1. C12H8Ag2N4(100) in C2/c, monoclinic, a half layer of Ag termination above N, from the bulk band edges: HSE conduction band minimum below the vacuum level 2.9 eV
2. HgCd4Te5 in R3m, (11-20) surface, ending in HgCd4Te5 over HgCd4Te5, from the bulk band edges: r2SCAN+rVV10 conduction band minimum below the vacuum level 4.7 eV
3. Sr3HfTi2O9 in P-3m1, (10-10) surface, ending in half a plane of O over SrTiO, 2 O and SrHfO, from the bulk band edges: HSE conduction band minimum below the vacuum level 3.6 eV
4. β-Y2Si2O7(110) in C2/m, monoclinic, 2 O termination above Y, from the bulk band edges: r²SCAN conduction band minimum below the vacuum level 1.6 eV
5. Sr3AlHO4 in I4/mcm, (112) surface, ending in half a plane of Sr4O2 over 2 O, from the bulk band edges: r²SCAN conduction band minimum below the vacuum level -2.1 eV
6. CaH2P2O7(112) in C2/c, monoclinic, H termination above O, O, O and H, from the bulk band edges: r²SCAN conduction band minimum below the vacuum level 1.6 eV
7. LiMnPO4 in Cmcm, (001) surface, ending in half a plane of Mn over O, from the bulk band edges: HSE conduction band minimum below the vacuum level 0.9 eV
8. InGa3O6 in P-1, (010) surface, ending in O over InGaO3, from the bulk band edges: r²SCAN conduction band minimum below the vacuum level 4.3 eV
9. Mg2SnSiAs4 in I-4, (110) surface, ending in As over MgSn, from the bulk band edges: HSE conduction band minimum below the vacuum level 3.6 eV
10. Ba2ErCl7 in P21/c, (102) surface, ending in 2 Cl over Cl, from the bulk band edges: r2SCAN+rVV10 (remark: 4f levels left out) conduction band minimum below the vacuum level 2.3 eV
11. Ba2Ag(PO4)2(100) in C2/m, monoclinic, a half layer of Ag termination above O, from the bulk band edges: HSE conduction band minimum below the vacuum level 4.7 eV
12. GdInO3(21-30) in P63cm, hexagonal, In0.5O (out of GdInO3) termination above a half layer of O, GdIn0.5O (out of GdInO), a half layer of O and GdInO3, from the bulk band edges: r²SCAN conduction band minimum below the vacuum level 3.4 eV
13. alpha-quartz GeO2 in P3121, (10-10) surface, ending in Ge over O, from the bulk band edges: r²SCAN conduction band minimum below the vacuum level 5.8 eV
14. Mg3Nb2O8(010) in Cmce, orthorhombic, a half layer of MgO2 termination above 2 O, from the bulk band edges: r²SCAN conduction band minimum below the vacuum level 2.7 eV
15. hexagonal Y2O2S(10-10), a half layer of S termination above YO, from the bulk band edges: HSE conduction band minimum below the vacuum level 2.5 eV
16. Ag2InGaO4 in P-3m1, (10-10) surface, ending in AgO2 over InGa, from the bulk band edges: r²SCAN conduction band minimum below the vacuum level 5.0 eV